Calculated properties

DFT-r2SCAN predicts that Nb2Re [Fmmm] has an atomic volume of 16.7 Å³/atom.

PET-OMat-S (machine-learned potential) gives Zn3SSeTe [Cm] an atomic volume of 24.2 Å³/atom.